AlNbZrC (#187); PET-MAD-S 1.6 (machine-learned potential); volume 15.8 Å³/atom
ScVO4 (Cmcm); PET-OMAD-S (machine-learned potential); elastic Debye temperature 519.4 K
SnSeS (P2/m); DD-RSH-CAM; theoretical smallest direct gap 1.923 eV
MgBePN3 (Cm); r²SCAN; mean distance from Mg to its 4 nearest neighbours 2.003 Å; mean distance from Be to its 4 nearest neighbours 1.872 Å